Computed values

## WN in Pm-3m, Ge on W's site, rich limits set by the pure elements or spontaneous vacancies, ignoring other compounds
PBEsol on r2SCAN geometries results
remark: not checked against measurements
dissolution energy of Ge from bulk Ge (W-rich): 3.80 eV
dissolution energy of Ge from bulk Ge (N-rich): 2.71 eV

## interstitial H in amorphous In-Ga-Sn oxide (In:Ga:Sn = 1:1:1), charge -1, with H bonded to Ga at 1.57 Å, In at 2.26 Å, and 2.19 Å from the nearest O
r2SCAN results
remark: a learned potential made the glass; this method's wavenumbers just missed their lab check
highest harmonic vibrational frequency of H: 1924 cm-1
QTAIM charge of H: -0.43 e

## gas-phase dissociation Ru(MeCp)(NH2) → Ru(NH2) + MeCp
CCSD(T)//ωB97X-D3(BJ) results
remark: not checked against measurements; some of this molecule's thresholds have a large triples correction
D_0: 4.92 eV

## isolated Mn adatom on Ru(10-10)
PBEsol results
d_TS(ad–Ru), shortest, lowest-barrier hop: 2.27 Å
height above the topmost atom of the clean surface at the saddle point of the lowest-barrier hop: 1.48 Å
Bader partial charge at the lowest-barrier hop's transition state: 0.50 e
adatom spin moment magnitude (Hirshfeld) at the lowest-barrier hopping saddle point: 3.90 Bohr magnetons